Compound & Case & Theory & Widest C–Si–Cl angle [°] \\
\hline
gaseous SiMe3Cl⁺ & doublet, cation of: chlorotrimethylsilane & ωB97X-D3(BJ) & 115 \\